First-principles data

Task: estimate the HSE06+D3(BJ) result for the tungsten hafnium molybdenum sulfide WHfMo2S8 [P-6m2, no. 187] (remark: without LO-TO splitting).
Answer: ω_max(Γ) 487 cm⁻¹

Q: What does vdW-DF give for ordered Hf0.5Ti1.5SiC3 [P3m1, no. 156] (remark: doubtful: it includes the strain energy of another functional's geometry)?
A: The formation enthalpy is -0.3 eV per atom.